According to DFT-HSE06, C3N2Zr8 (C2/m) has a N(E) within ~0.4 eV of E_F of 0.323 states/eV per atom.
At the DFT-r2SCAN level, a neutral Na vacancy in NaPoSe2 (I41/amd) (32-atom cell) shows a N(E) within ~0.4 eV of E_F of 0.196 states/eV per atom.